DFT results

| Crystal | Space group | System | lab value | Functional | Remark | Result |
|---|---|---|---|---|---|---|
| Rb2NaTlI4 | P2/m | - | - | SevenNet-0+D3(BJ) (machine-learned potential) | - | G_VRH 5.48 GPa; polycrystalline Young's modulus (Hill) 14.45 GPa; isotropic Poisson ratio (VRH) 0.317; longitudinal sound speed in the polycrystalline material 2.165 km s⁻¹; shear sound speed (polycrystalline) 1.120 km s⁻¹; Debye temperature from elastic wave velocities 106.5 K |
| Sn2Si5Ge | Pm | - | - | r2SCAN | - | maximum zone-centre phonon frequency ω_max of the modelled cell 460.8 cm-1; mixing enthalpy with respect to R3m SnGe3 and R3m SnSi3 8.929 meV atom⁻¹ |
| hexagonal AuAl | P-6m2 | - | - | mBEEF | - | mean density of states in a window of roughly ±0.2 eV centred on EF 0.282 states/eV per atom; ⟨vF⟩ 11.64 10⁵ m/s |
| hexagonal WHf3S8 | P-6m2 | - | - | optB88-vdW | without LO-TO splitting | maximum zone-center phonon frequency (no LO-TO splitting) 398 cm-1 |
| trigonal GaIn2BAs4 | P3m1 | - | - | PBEsol | - | lowest zone-centre optic mode frequency (negative when imaginary) 32.52 cm-1 |
| orthorhombic Ge2N2O | Cmc21 | - | - | r2SCAN | - | longest center-to-vertex distance in the Ge coordination polyhedron 1.832 Å |
| rhombohedral GeBiSe3 | R-3 | keeping the SiBiSe3 lattice | - | r2SCAN+D3(BJ) | without LO-TO splitting | maximum zone-center phonon frequency (no LO-TO splitting) 321 cm-1 |
| orthorhombic SrPdH4 | Immm | shear strain of +3% between the [001] and [100] directions | - | r2SCAN | without LO-TO splitting | maximum zone-center phonon frequency (no LO-TO splitting) 1962 cm-1 |
| tetragonal ordered BeZn0.5Hg0.5S2 | P-42m | (001)-plane biaxial strain: +0.5% | - | PBEsol | - | energy difference ΔE with respect to the unstrained lattice 0.282 meV atom⁻¹; ⟨σ∥⟩ (tension positive) 0.505 GPa |
| trigonal Sr3SeTe2 | P-3m1 | - | - | PBEsol | - | conduction-band effective mass 0.34 m0 |
| tetragonal BaCuAlSi2 | I-4m2 | uniaxial strain ∥ [001]: +0.8% | - | r2SCAN | - | average Poisson strain -0.219 % |
| orthorhombic SrO2 | Pna21 | keeping the CaO2 lattice | - | MN12-SX | - | theoretical electronic band gap 5.55 eV |
| antifluorite Li2S | Fm-3m | - | density 1.66 g/cm³ (given as specific gravity), a = 5.708 Å (antifluorite) | r2SCAN | - | volumetric mass density 1.662 g cm⁻³; mean distance to the closest neighbouring atom 2.461 Å; unit cell dimension a 5.684 Å; avg. NN distance at the Li site (4 neighbors) 2.461 Å |
| tetragonal Sr2CuAg | P4/mmm | - | - | PBEsol | - | C13 22.78 GPa; C33 56.56 GPa; C44 18.62 GPa; polarization-averaged intraband plasma energy 5.400 eV; in-plane Drude plasma frequency 5.345 eV; bare c-axis plasma frequency ωp,c 5.509 eV |
| LiThNSe | R-3m | - | - | HSEsol+SOC | - | theoretical electronic band gap 2.58 eV |
| CaZrP2 | R-3m | - | - | PET-OMAD-S (machine-learned potential) | - | lowest zone-centre optic mode frequency (negative when imaginary) 152.8 cm-1 |
| tetragonal BaMg2AgAu | I4mm | - | - | vdW-DF | - | cell volume per atom 27.6 Å3/atom |
| rhombohedral ordered In0.4Al0.6N | R3m | 15 GPa | - | DSH+SOC | - | theoretical electronic band gap 2.75 eV |
| rhombohedral Cs2AuBr | R3m | - | - | PET-MAD-S 1.6 (machine-learned potential) | without LO-TO splitting | maximum zone-center phonon frequency (no LO-TO splitting) 78 cm-1 |
| trigonal ordered Mg0.25Cd0.25Zn0.5Se | P3m1 | - | - | WC | doubtful: it includes the strain energy of another functional's geometry | E_f -0.76 eV atom⁻¹ |
| monoclinic SbNS2F6 | C2/m | - | - | HSE06+D3(BJ) | - | theoretical electronic band gap 3.52 eV |
| cubic Mo3Co | Pm-3n | keeping the Mo3Al lattice | - | r2SCAN | - | mean density of states in a window of roughly ±0.2 eV centred on EF 0.821 states/eV per atom; spin polarization near EF -24.13 %; highest spin moment of any atom 1.811 μB |
| ScInN2 | P-3m1 | - | - | PBEsol | - | directional harmonic mean hole mass ⟨1/mh*⟩⁻¹ 0.405 m0; G_VRH 124.1 GPa; polycrystalline Young's modulus (Hill) 307.5 GPa; C11 381.0 GPa; C12 110.8 GPa |
| monoclinic MgPb2SnTe3S | Pm | - | - | r2SCAN+rVV10 | doubtful: the cell and its end members may not have kept one structure | mixing enthalpy with respect to P2/m MgPb2SnTe4 and P2/m MgPb2SnS4 17.05 meV atom⁻¹ |